Computed values

crystal  space group  case  theory  remark  defect formation energy [eV]
SnBiSbSe4  R3m  neutral Sn-on-Se antisite (next to 3 Bi and 3 Sb), 28-atom cell, from the pure elements  rev-vdW-DF2  -  1.7
W3S4Se2  Cm  neutral W-on-Se antisite (site 2 of 2), 27-atom cell, from the pure elements  DFT (PBE)  doubtful: it includes the strain energy of another functional's geometry  5.6
Ga4SbAs3  P-43m  neutral Ga-on-Sb antisite, 32-atom cell, from the pure elements  DFT (PBEsol)  -  1.5
BiSbTe3  -  point defect V_Bi (q = 0) in a sheet, 20-atom simulation cell, with respect to the elemental phases  PW91  doubtful: it includes the strain energy of another functional's geometry  1.9